DFT results

crystal & space group & theory & shear modulus [GPa] & Young's modulus [GPa] \\
\hline
tetragonal K$_2$SrAl$_4$Si$_4$ & I4/mmm, tetragonal & DFT-r2SCAN & 22 & 53 \\
tetragonal Ra$_4$GeTe$_2$ & I$\bar{4}$2d, tetragonal & r2SCAN+rVV10 & 15 & 38 \\